First-principles data

## Pb4CdTeSSe3 in Pm
GAM results
remark: doubtful: it includes the strain energy of another functional's geometry
ΔE_mix vs. R3m Pb4CdS2Se3 and R3m Pb4CdTe2Se3: 7.708 meV/atom